First-principles data

r2SCAN predicts that Tm4RhIn (F-43m) has an avg. Bader charge (Tm) of 1.03 e, an avg. Bader charge (Rh) of -2.55 e and an avg. Bader charge (In) of -1.57 e.

r2SCAN gives Ru6ZnP4 (P-6m2) an avg. Bader charge (Ru) of 0.06 e, an avg. Bader charge (Zn) of 0.68 e and an avg. Bader charge (P) of -0.26 e.

r2SCAN predicts that Sc5NbZn4 (P4/mmm) has an avg. Bader charge (Sc) of 1.41 e, an avg. Bader charge (Nb) of -1.33 e and an avg. Bader charge (Zn) of -1.43 e.

r2SCAN+rVV10 gives Sr4AsBr5 (C2/m) an avg. Bader charge (Sr) of 1.53 e, an avg. Bader charge (As) of -2.01 e and an avg. Bader charge (Br) of -0.82 e.